NdZnSbO (P4/nmm) by HSE06 => volume 20.9 Å³ per atom
molybdenum iron silicide Mo₂₀FeSi₄₂ (Immm) by r²SCAN => energy of formation -0.45 eV per atom
KNaGa₂Ti₄O₁₂(001) surface (P2₁/m), against: Si by r2SCAN+rVV10 => semilocal ionisation energy 5.14 eV, semilocal electron affinity 1.59 eV
CaPbCu₆Al₈O₂₄(100) surface (Pm3̄) by r²SCAN => surface energy 1.71 J/m²
ordered ZrSe₀.₇₅S₁.₂₅ (R3m) by HSE06 => computed band gap 0.84 eV
barium tantalum arsenide Ba₂TaAs₃ (Pnma) by r2SCAN+rVV10 => energy of formation -1.09 eV per atom
strontium copper oxide SrCu₂O₄ (I4₁/amd) by HSE06 => energy of formation -1.23 eV per atom
RhIr3Si2 (P21/m), (210) surface by r²SCAN => work function 5.08 eV